{"formula": "Ru6CuIr2Co6", "sg": "Cm", "xc": "GAM", "remark": "not the ground state; doubtful: it includes the strain energy of another functional's geometry", "ΔE_mix vs. R3m Ru2IrCo2 and R3m Ru2CuCo2 [meV atom⁻¹]": 19.24}